| crystal | symmetry | case | functional | remark | tungsten–carbon distance for the 4 closest carbon neighbors [Å] |
|---|---|---|---|---|---|
| C | Fd-3m | substitutional W, -1 charge state with 1 unpaired e⁻ | DFT-r2SCAN | rough, as its electronic state depends on the k-points | 1.87 |